First-principles data

r²SCAN+D3(BJ)-ATM gives ZrAgRb2OF5 (I4mm, #107) (same cell size and shape as Rb2NaZrOF5) (remark: without LO-TO splitting) a highest zone-center phonon frequency of 798 cm⁻¹.
DFT (LDA) predicts that Zn3CdSeTe3 (Amm2, #38) (remark: without LO-TO splitting) has a highest zone-center phonon frequency of 207 cm⁻¹.